{"formula": "In4AlGaPAs5", "sg": "Cm", "xc": "PBEsol", "mean separation ⟨d⟩ between gallium and its 4 closest neighbors [Å]": 2.467, "mean separation ⟨d⟩ between aluminum and its 4 closest neighbors [Å]": 2.472}
{"formula": "HfSiO4", "sg": "Cmmm", "case": "Sb substituting for Si, 1 in 4", "xc": "mBJ", "remark": "doubtful", "total magnetization of the cell [Bohr magnetons]": 0.251, "highest spin magnetic moment among all atomic sites [Bohr magnetons]": 0.079}
{"formula": "MgZn2S3", "sg": "Cm", "case": "neutral Zn vacancy (site 2 of 4), 36-atom cell, from the pure elements", "xc": "PET-OMat-S (machine-learned potential)", "energy of formation [eV]": 3.96}
{"formula": "WMoN2", "sg": "P3m1", "case": "(11-20) surface, 5.9 Å film", "xc": "PBE", "remark": "doubtful: the gap is so narrow that the bands may be crossed or inverted", "computed lowest direct bandgap [eV]": 0.200}
{"formula": "KNa2AuO2", "sg": "Pnnm", "case": "neutral K vacancy, 24-atom cell, from the pure elements", "xc": "PBE", "energy of formation [eV]": 2.40}
{"formula": "phenacite-type trigermanium tetranitride", "case": "Ge-site Al, 1 in 12", "xc": "PBEsol", "unit cell dimension a [Å]": 8.081, "c [Å]": 3.076, "avg. dopant–NN distance (4 neighbors) [Å]": 1.851, "change in average atomic volume [%]": 0.370}
{"formula": "Te2GeO6(010) surface", "sg": "P21/c", "case": "13.8 Å film", "xc": "revPBE+D3(BJ)", "remark": "doubtful: it includes the strain energy of another functional's geometry", "surface energy per unit area [J/m²]": 0.98}
{"formula": "CrIrCoPb", "sg": "F-43m", "xc": "PBE", "mean atomic volume [Å3/atom]": 15.6}